Computed values

Formula; Space group; Case; Method; Remark; Result
MoPAs; C2/m; (1 1 0) face, 5.9-Å-thick slab; DFT-PBEsol; -; work function 4.79 eV
Ti₃Hf₃Ge₂Si; P-62m; -; DFT-r2SCAN; -; density of states within about 0.2 eV of the Fermi level 0.471 states/eV per atom
titanium hafnium niobium oxide TiHf₂NbO₈; Cmmm; (1 0 0) face, 10.1-Å-thick slab; MS-PBEl; doubtful: it includes the strain energy of another functional's geometry; surface energy 0.98 J/m²
cadmium zinc selenide Cd₂Zn₃Se₅; Cm; iron-for-zinc substitution (FeZn) (site 1 of 2), on 1 of 9 sublattice sites; DFT-HSE06; -; "theoretical widest gap near the Fermi level 1.872 eV; theoretical gap between filled and empty levels 1.872 eV; net spin moment of the cell 4 μB; largest spin moment on one atom 3.559 μB"